## monoclinic Sn2SSe3 [P2/m, #10], substitutional Cl impurity at the S site, substituted fraction x = 1/4
DFT (LDA) results
calculated widest gap near the Fermi level: 0.347 eV
calculated gap between filled and empty levels: 0.000 eV

## monoclinic Cu5Ni2 (100) [C2/m, #12], d_slab = 4.1 Å
MEAM (force field) results
surface energy: 1.4 J/m²

## trigonal indium oxide (0001) [P3121, #152], d_slab = 7.4 Å
DFT-PBEsol results
electron affinity: 6.0 eV
expt.: In2O3 (Ia-3): electron affinity 4.45 eV

## rhombohedral MoWB4 [R3m, #160]
DFT (LDA) results
lattice constant a: 2.978 Å
lattice constant c: 20.71 Å

## hexagonal As2Si3O9 [P63/m, #176], neutral O vacancy defect (next to 1 As and 1 Si), relative to the pure elements, supercell of 28 atoms
DFT (LDA) results
remark: doubtful: it includes the strain energy of another functional's geometry
formation energy: 4.4 eV

## FeSi-type GaPt (001), d_slab = 5.0 Å
vdW-DF results
remark: doubtful
density of states within about 0.2 eV of the Fermi level: 0.485 states/eV per atom

## In6Te5S, 2D sheet
DFT-PBEsol results
remark: doubtful: it includes the strain energy of another functional's geometry
energy of mixing from InTe and InS as such sheets: 7.591 meV/atom

## zinc-blende SnGe, substitutional Bi impurity at the Sn site, substituted fraction x = 1/16
DFT (LDA) results
density of states within about 0.4 eV of the Fermi level: 0.140 states/eV per atom